Simulation summary

[r2SCAN meta-GGA] GaMg2N4Sb in Pc, no. 7, (010) face: VBM depth below vacuum = 5.3 eV
[r2SCAN+rVV10] Ca2(O2)F2 in P-1, (001) surface: VBM depth below vacuum = 5.5 eV
[r2SCAN+rVV10] Be2GeS4 in I-42m, no. 121, (101) face: VBM depth below vacuum = 6.6 eV
[r2SCAN meta-GGA] Ag2CuPSe4 in Pmn21, (010) surface: VBM depth below vacuum = 5.1 eV